Compound & Symmetry & Case & Method & Relative coherence contribution to the lattice thermal conductivity at 300 K (BTE, machine-learned potential) [%] & Γ$_{4ph}$/Γ$_{total}$ of heat-carrying modes (300 K, BTE, ML potential) [%] & Cutoff MFP giving half of the total lattice thermal conductivity at 300 K by the BTE with a machine-learned force field [nm] & κ$_{lat}$ (a axis, 300 K, MLIP-BTE) [W/(m·K)] & κ$_{L}$ along b at 300 K (BTE, MLIP) [W/(m·K)] & Lattice contribution to the c-axis thermal conductivity at 300 K from Boltzmann transport theory with a machine learning potential (MLP) [W/(m·K)] \\
\hline
ZnGa$_{3}$ON$_{3}$ & Pmn2$_{1}$, orthorhombic & temperature: 300 & Boltzmann equation in PET-MAD, on a structure that the potential relaxed and DFT didn't & 0.51 & 5.1 & 272.5 & 50.18 & 50.88 & 52.11 \\
AuRhS$_{2}$ & R$\bar{3}$m, rhombohedral & temperature: 300 & Boltzmann equation in PET-MAD, on a structure that the potential relaxed and DFT didn't & 0.00 & 17.0 & 97.2 & 25.08 & 25.08 & 36.46 \\
Sn3As2P2 & F-43m & temperature: 300 & Boltzmann equation in PET-MAD, on a structure that the potential relaxed and DFT didn't & 3.00 & 11.0 & 122.7 & 10.06 & 10.06 & 10.06 \\
Pb$_{5}$Bi$_{4}$Sn$_{2}$Te$_{11}$Se$_{2}$ & P$\bar{1}$, triclinic & temperature: 300 & Boltzmann equation in PET-MAD, on a structure that the potential relaxed and DFT didn't & 38.07 & 8.9 & 17.7 & 0.70 & 0.68 & 0.65 \\
TbMnO3 & Pnma & temperature: 300 & Boltzmann equation in PET-OMat, on a structure that the potential relaxed and DFT didn't & 9.32 & 8.0 & 28.3 & 4.83 & 4.12 & 5.04 \\
BeCdSi$_{2}$P$_{4}$ & I$\bar{4}$, tetragonal & temperature: 300 & Boltzmann equation in PET-MAD, on a structure that the potential relaxed and DFT didn't & 0.31 & 5.6 & 235.3 & 20.72 & 20.72 & 17.23 \\
Y2GeO5 & Pnma & temperature: 300 & Boltzmann equation in PET-MAD, on a structure that the potential relaxed and DFT didn't & 7.44 & 2.7 & 64.5 & 5.73 & 10.69 & 6.10 \\
TlCoAsO$_{4}$ & P2$_{1}$, monoclinic & temperature: 300 & Boltzmann equation in PET-OMat, on a structure that the potential relaxed and DFT didn't & 55.64 & 22.7 & 1.3 & 0.39 & 0.73 & 0.50 \\